With r2SCAN+rVV10, we obtain for the reaction B(CH3)3(g) → B(CH3)2* + CH3* (dissociative adsorption) at the two atoms of one dimer (bare Si and bare Si) on otherwise H-covered 3C-SiC(001)-2×1 (1.52 nm² cell) (remark: this method missed its lab check on barriers; a lower path may exist) a barrier height referenced to the adsorbed state of 0.11 eV, a saddle-point energy relative to the separated reactants of -0.43 eV, a barrier for the back reaction out of an intermediate of 2.28 eV and an overall reaction barrier, maximum energy rise from any state to a subsequent state of 0.11 eV.
Calculations on La-substituted polar orthorhombic HfO2 with La on 6.25% of cation sites and 1.56% of the O sites vacant to compensate it (epitaxial constraint: polar phase (111), biaxial strain +1%, orientation of lowest energy for this phase, 1 SQS, Hf30La2O63) with r²SCAN (remark: not checked against measurements) yield a shortest pseudocubic lattice parameter of 5.079 Å, a b_pc (a_pc ≤ b_pc ≤ c_pc) of 5.125 Å and a long-axis lattice parameter of the pseudocubic cell of 5.302 Å.